Simulation summary

formula; symmetry; system; functional; remark; result
B2H6 adsorbed on fluorinated bixbyite Y2O3(111) with 3.1 bridging F per nm²; -; molecular adsorption, coverage 0.52 nm⁻²; r2SCAN+rVV10; at best metastable, as a reacted form is lower in r2SCAN+rVV10; "net Bader charge on the adsorbate -0.02 e; vacuum level shift on adsorption -0.09 eV"
4H-silicon carbide; -; Mg replacing Si next to B replacing Si, 4H polytype, charge +1, spin 1, on the quasi-cubic site of Si and the quasi-cubic site of Si, about C1 symmetry, nucleus: Si with 4 C at 1.87 to 1.90 Å, 1.87 Å from the atom with the most spin; r2SCAN on HSE06 geometries; the isotropic part lacks core polarization; "isotropic ²⁹Si hyperfine coupling a 10.7 MHz; axial ²⁹Si hyperfine coupling b (A∥ = a + 2b) -0.63 MHz"
originally bare monoclinic ZrO2(-111) on which O has been replaced by 2 F at 6.8 per nm²; -; recoil ejection of ZrF from the surface, E_kick = 14.21 eV away from the surface along its normal, on ZrF as a whole incl. bridging ligands, single run, 4 Zr-O, 3 Zr-F and 1 F-Zr anchoring bonds, Zr 2.95 Å below the topmost atom, 1.33 nm² cell, 0 K, fragment tracked as kicked atoms with attached ligands, dissociated ones removed; r2SCAN molecular dynamics; may be off, as the trajectory didn't conserve energy well; "kinetic energy of the departing fragment along the normal (at 10.39 fs) 12.40 eV; kinetic energy of the departing fragment along the normal (at 22.52 fs) 9.33 eV; kinetic energy of the departing fragment along the normal (at 36.25 fs) 6.94 eV; kinetic energy of the departing fragment along the normal (at 50.49 fs) 5.50 eV; kinetic energy of the departing fragment along the normal (at 67.66 fs) 4.54 eV; kinetic energy of the departing fragment along the normal (at 86.18 fs) 3.52 eV"
formation of [Ge(C3H2O4)2(OH)2]²⁻ and 2 H2O from [Ge(C3H2O4)(OH)4]²⁻ and C3H4O4 in aqueous solution; -; ligand, in any protonation state: malonate; ωB97M-V/C-PCM//B3LYP-D4 with no outer waters; not checked against measurements, and ωB97M-V/SMD's mean absolute error on binding constants is 9.3 log units; log10 of the equilibrium constant at 25 °C 10.3
hydroxylated monoclinic HfO2(-111), with 2.3 terminal OH and 2.3 bridging OH per nm²; -; reaction O-H* + ZrCp(NMe2)3 → O-Zr(C5H5)(NMe2)2* + HNMe2 (first ligand exchange), 1.31 nm² cell; rev-vdW-DF2//r2SCAN+rVV10; not checked against measurements; "adsorption energy before reaction (negative if bound) -1.00 eV; reaction energy (from the separated reactants to the separated products) -0.73 eV; reaction energy (from the separated reactants to the separated products, at the best site found) -2.69 eV; reaction energy (from the separated reactants to the adsorbed products, before desorption) -1.48 eV; desorption energy of the gaseous product 0.75 eV"
zircon-type ZrSiO4; -; Ru replacing Si; HSE06; -; "distance from the Ru atom to its nearest neighbour, O (charge -1) 1.88 Å; displacement of the Ru atom from the lattice site (charge -1) 0.00 Å; distance from the Ru atom to its nearest neighbour, O (charge -2) 1.95 Å; displacement of the Ru atom from the lattice site (charge -2) 0.01 Å; distance from the Ru atom to its nearest neighbour, O (charge -3) 1.97 Å; displacement of the Ru atom from the lattice site (charge -3) 0.94 Å"
LaF3 (0001) surface; -; ligand transfer F* + SiBr(CH3)3 → Br* + SiF(CH3)3, which hands Br to a top La atom (originally bonded to 9 F), 1.33 nm² supercell; transition-state theory on RPBE//r2SCAN+rVV10; r2SCAN+rVV10 missed its lab check on barriers; "log10 of the rate of crossing the barrier in s⁻¹ (from the gas at 1 Torr, per free site, 150 °C) -19.4; log10 of the rate of crossing the barrier in s⁻¹ (from the gas at 1 Torr, per free site, 250 °C) -15.8; log10 of the rate of crossing the barrier in s⁻¹ (from the gas at 1 Torr, per free site, 350 °C) -13.3"
AlCl2I* → AlCl2* + I*, Al/Cu-terminated η2-CuAl(001), axes b < c < a; -; -; r2SCAN+rVV10//rev-vdW-DF2; this method puts whole depositions too far uphill; reaction energy (each species adsorbed separately) 0.08 eV
reaction H2O2 + Si(OH)3(OSiF2(OH)) → SiF2(OH)(OOH) + Si(OH)4 in aqueous solution; -; 1 M undissociated species in pure water, implicit solvent only; DLPNO-CCSD(T)/CBS//B3LYP-D4 plus ωB97M-V/SMD solvation; checked against only a few measurements; Gibbs energy of reaction at 25 °C 33.5 kJ/mol
TiSi2; Fddd; off-center Cl on Ti's site, with a the shortest axis and c the longest; r2SCAN; "not checked against measurements; a lower pair with a displaced host atom isn't counted; only metastable, as the same atoms are lower as a pair"; "formation energy relative to that of Cl's most stable site (extreme Ti-rich limit, where a native defect costs no energy) 5.18 eV; formation energy relative to that of Cl's most stable site (chemical potentials midway between their two extremes) 2.43 eV"
amorphous 1:1:4 indium-gallium-zinc oxide; -; "Ga atom (bonded to 4 O; 3.30 Å from the defect) at an O vacancy with one H 3.4 Å away (charge -1; as H on metal; the missing O was bonded to 1 Ga and 2 Zn; the metals nearest to the vacant site are Zn at 1.6 Å, Zn at 1.7 Å, Zn at 2.1 Å, Zn at 2.2 Å and Zn at 3.3 Å)"; r2SCAN; "not checked against measurements; a learned potential made the glass; it may ionize in a larger cell; metals trap two of the electrons, and in HSE06 such forms are almost never as stable as charge +1; includes a lasting rearrangement of the glass; without the cell's charged background, about 0.2 eV higher per unit of positive charge; with the core hole its sign may differ"; "initial-state Ga 1s binding-energy shift (relative to its element's mean in the defect-free film) -0.06 eV; initial-state Ga 1s binding-energy shift (relative to the same atom without the defect) 0.00 eV"
non-crystalline ZrO2 layer over a non-crystalline Al2O3 underlayer; -; "Zr atom (bonded to 5 O at 2.05 to 2.14 Å; 2.5 Å from the defect's centre; 0.9 Å into the amorphous ZrO2 from the interface) at an O vacancy (charge -1; spin moment 1 μB; 1.9 Å into the amorphous ZrO2 from the interface) in a stack"; PBEsol ΔSCF on HSE06 geometries; "atoms' shifts narrowly missed their lab check; one small model of the interface; includes a move of the unpaired electrons, which photoemission may not show"; final-state (screening) part of the Zr 3d shift (relative to the same atom without the defect) -0.88 eV
a rearranged form of hydroxylated tetragonal SrTiO3(001), SrO-ended, with OH that bridge two Sr and lattice OH, after adsorbing 0.8 HCl per nm²; -; 1.21 nm² cell; r2SCAN+rVV10; a rebuilt layer, which a real surface needn't reach; "highest occupied level of the slab's upper half (relative to vacuum) -5.46 eV; lowest unoccupied level of the slab's upper half (relative to vacuum) -2.84 eV"
diamond cubic Si; Fd-3m; In on Si's site next to interstitial Cr, charge 0, spin 5/2, about C3v symmetry, nucleus: Si with 4 Si at 2.35 to 2.36 Å, 4.5 Å from the atom with the most spin, mean of 3 alike; PBEsol on HSE06 geometries; -; net spin on the atom (in its Voronoi cell) 0.011 electrons
gaseous Zr(OMe)4(NHMe2); -; name: (dimethylamine)tetramethoxozirconium; PBE0-D3(BJ)//ωB97X-D3(BJ); "not checked against measurements; DFT may falsely share the charge between the ion's pieces"; adiabatic ionization energy (the cation is in loosely held pieces) 7.50 eV
near-interface trivalent germanium (two Ge back bonds, one O back bond), Al2O3 on Ge(001); -; 0.3 Å into the Ge from interface 2, the lower (001) face of Ge against Al2O3, total charge 0, reaction: Ge-H + H2O → Ge-OH + H2; HSE06; "one path at one site in one model; not checked against measurements"; "energy of the initial state relative to the neutral passivated site alone and H2O in the gas 0.48 eV; energy of the transition state relative to the neutral passivated site alone and H2O in the gas 2.24 eV; energy of the final state relative to the neutral passivated site alone and H2O in the gas 1.43 eV"
interstitial hydrogen near the interface between amorphous HfO2 and monolayer WS2; -; z = 5.6 Å into a-HfO2 (z = 0 at interface 2), nearest bonded atoms 1 O at q = +1 and 3 Hf at q = -1; r2SCAN+rVV10; "one site in one model; one charge is only metastable; its depth differs with its charge; the same calculation in HSE06 missed its lab check"; transition level above valence band of monolayer WS2 (+1/-1) 2.27 eV
the gas-phase reaction Mo(MeCp)(CO)2(NO) + SiH(OSiH3)3 → MoH(CO)2(NO) + Si(OSiH3)3(cyclo[C(CH3)CHCHCHCH]); -; "second reactant: a molecular model of a hydride; surface modeled: silica"; ωB97X-D3(BJ); -; "Mo-H distance (new bond in the first product) 1.79 Å; Mo-H Mayer bond order (new bond in the first product) 0.90; Hirshfeld charge on the Mo in the first product 0.47 e; Si-C distance (new bond in the second product) 1.88 Å; Si-C Mayer bond order (new bond in the second product) 0.92; Hirshfeld charge on the Si at the reaction site in the second product 0.55 e"
scission of chemisorbed Ni(NO) into adsorbed Ni and adsorbed NO on Al-terminated NiAl(100); -; -; RPBE//rev-vdW-DF2; -; activation barrier from the adsorbed reactant 1.05 eV
HZO; Pc, No. 7; Ga replacing Hf next to Al replacing Hf, polar orthorhombic phase, Hf and Zr in alternate (001) planes, charge -1, spin 1/2, about C1 symmetry, nucleus: Zr with 7 O at 2.02 to 2.31 Å, 2.22 Å from the atom with the most spin; DD-PBE0 on HSE06 geometries; "this charge is never the stable one; the sign means little, as η is near 1"; quadrupole coupling eQVzz/h of ⁹¹Zr -33.5 MHz
α-quartz silica; -; F interstitial next to Al replacing Si, ground-state structure at each charge state q; DD-r2SCAN; "the supercell may bias an open shell's anisotropy; not checked against measurements"; "slope of the formation energy with tensile biaxial strain in the (001) plane (charge -1, Fermi level at the valence band top) -149 meV/%; slope of the formation energy with tensile strain under uniaxial stress along [100] (charge -1, Fermi level at the valence band top, minimum over orientations) -76 meV/%; slope of the formation energy with tensile strain under uniaxial stress along [100] (charge -1, Fermi level at the valence band top, maximum over orientations) -49 meV/%"
clean amorphous InGaZnO4 surface; -; "N atom (in C2H6N; bonded to 2 C, and to Ga of the surface) of reacted ZrCp(NMe2)3 (split into C9H17N2Zr (on O and Zn) and C2H6N (on Ga)), surface concentration Γ = 0.86 nm⁻²"; PBEsol ΔSCF on r2SCAN+rVV10 geometries; "not checked against measurements; one small patch, and a learned potential made the glass; other products may be lower"; core-level N 1s binding-energy shift (relative to N bonded to 2 C and Zr in gaseous ZrCp(NMe2)3, a mean over 3 such atoms) 0.89 eV
ZrO2 (orthorhombic, Pca21, polar) with 1.56% of the anions replaced by S; -; Zr32O63S cell at its equilibrium lattice parameters; r2SCAN+rVV10; not checked against measurements; "lattice constant a 5.288 Å; lattice constant b 5.079 Å; lattice constant c 5.090 Å"
bilayer of GaSe-type GaInSe2 (Se-Ga-In-Se from the bottom) on SnSe2 sliding from AbC AbbA to AbC BccB stacking; -; atomic planes listed from the bottom, A/B/C for anions, layers strained to share one in-plane unit cell; LDA; not checked against measurements; "lattice constant 3.797 Å; change in the electrostatic potential step (vacuum above minus below) 17.1 mV; switchable 2D polarization (half the magnitude of the change in the vertical dipole per area) 0.076 pC/m; sliding barrier (out of AbC AbbA stacking) 27.44 meV per unit cell; sliding barrier per area (out of AbC AbbA stacking) 2.198 meV/Å²; sliding barrier (out of AbC BccB stacking) 16.65 meV per unit cell"